formula; space group; case; theory; remark; on-site force constant of Co (in any direction) [eV/Å²]
cubic BAs; F-43m; interstitial Co, charge +1, 2 unpaired electrons; GGA-PBEsol; from a small supercell, whose images affect the defect strongly; 8.0